Computed values

amorphous Ga-Zn oxide (Ga:Zn = 1:5), Zn atom (bonded to 4 O; 2.78 Å from the defect) at interstitial H (charge -1; as a hydroxyl; nearest metals Ga at 2.4 Å, Zn at 2.6 Å, Zn at 2.7 Å, Zn at 2.8 Å and Zn at 2.8 Å) by r²SCAN (remark: such values missed their lab check; a learned potential made the glass; metals trap two of the electrons, and in HSE06 such forms are almost never as stable as charge +1; includes a lasting rearrangement of the glass) -> quadrupole coupling C_Q of ⁶⁷Zn 27.4 MHz, field-gradient asymmetry η 0.53